Simulation summary

tritantalum pentanitride (Ta$_3$N$_5$) in Cmcm, no. 63, arsenic-on-nitrogen substitution, 8f Wyckoff site, 4 Ta neighbours, mean distance 2.12 Å; HSE06 (remark: this charge state isn't settled); d$_{NN}$(As–N) at q = +6: 1.82 Å; arsenic displacement from the lattice site in the +6 charge state: 2.46 Å; d$_{NN}$(As–N) at q = +5: 1.85 Å; arsenic displacement from the lattice site in the +5 charge state: 2.18 Å; d$_{NN}$(As–N) at q = +4: 1.89 Å; arsenic displacement from the lattice site in the +4 charge state: 2.11 Å
c-boron nitride, arsenic-on-boron substitution; r2SCAN; d$_{NN}$(As–N) at q = +2: 1.73 Å; arsenic displacement from the lattice site in the +2 charge state: 0.00 Å; d$_{NN}$(As–N) at q = +1: 1.76 Å; arsenic displacement from the lattice site in the +1 charge state: 0.20 Å; d$_{NN}$(As–N) at q = 0: 1.80 Å; arsenic displacement from the lattice site in the 0 charge state: 0.36 Å
silicon carbodiimide nitride (Si$_2$CN$_4$) in Aea2, no. 41, arsenic-on-carbon substitution; r2SCAN; d$_{NN}$(As–N) at q = 0: 1.68 Å; arsenic displacement from the lattice site in the 0 charge state: 0.72 Å; d$_{NN}$(As–N) at q = -1: 1.72 Å; arsenic displacement from the lattice site in the -1 charge state: 0.80 Å
Al7 N8 Sc1 in Cm, no. 8, arsenic-on-aluminum substitution, atomically ordered alloy, substitution at the 2a Wyckoff site, 4 neighbouring N atoms, average site–N distance 1.91 Å; r2SCAN; d$_{NN}$(As–N) at q = -4: 2.07 Å; arsenic displacement from the lattice site in the -4 charge state: 0.96 Å
alpha-Si3N4 in P31c, interstitial As; DD-RSH-CAM; d$_{NN}$(As–N) at q = +3: 1.92 Å; d$_{NN}$(As–N) at q = +2: 1.93 Å; d$_{NN}$(As–N) at q = +1: 1.97 Å; d$_{NN}$(As–N) at q = 0: 1.98 Å; d$_{NN}$(As–N) at q = -1: 2.01 Å; d$_{NN}$(As–N) at q = -2: 2.53 Å
wurtzite GaN in P63mc, interstitial As; DD-RSH-CAM; d$_{NN}$(As–N) at q = +3: 1.78 Å; d$_{NN}$(As–N) at q = +1: 1.85 Å; d$_{NN}$(As–N) at q = 0: 1.76 Å; d$_{NN}$(As–N) at q = -1: 1.83 Å
wurtzite aluminium nitride in P6$_3$mc, no. 186, arsenic in an interstitial position; DD-RSH-CAM (remark: the guest may have taken a host atom's site; this charge state isn't settled); d$_{NN}$(As–N) at q = +5: 1.75 Å; d$_{NN}$(As–Al) at q = -3: 2.15 Å
YAl3N4 in Cm, As on Y's site, an ordered alloy; DD-RSH-CAM; d$_{NN}$(As–N) at q = +2: 1.78 Å; arsenic displacement from the lattice site in the +2 charge state: 0.04 Å; d$_{NN}$(As–N) at q = 0: 1.84 Å; arsenic displacement from the lattice site in the 0 charge state: 0.11 Å